DFT results

crystal  symmetry  system  theory  remark  VBM depth below vacuum [eV]
Bi2SeO6  Ccce  (110) surface, 10.7 Å thick film  HISS+SOC  -  7.99
CaSnO3  -  (110) thin film, approximately 12 Å thick, indexed in the ordered unit cell, with Ba on the outermost Ca sites  r²SCAN  doubtful: the cells may differ in a second way, such as a distortion that only some of them made, so their differences needn't come from the stated change  4.45
ordered Ba0.25Ca0.75Se  P4/mmm  (110) surface, 9.2 Å thick film  r²SCAN  -  4.54
MgPbSe2  R3m  (11-20) surface, 12.0 Å film  PBEsol  -  4.74
BaZnTiSe4  P4/nbm  (100) surface, 8.1 Å thick film  r²SCAN+D3(BJ)  -  6.10
InGaAl3As5  Cm  (010) surface, 8.1 Å thick film  HSE06  -  5.67
Mg2Nb2O7  C2/m  (010) surface, 4.4 Å film  N12-SX  -  7.58
CsPbTlBr6  P312  (11-20) surface, 7.5 Å thick film  PBEsol+D3(BJ)  -  6.55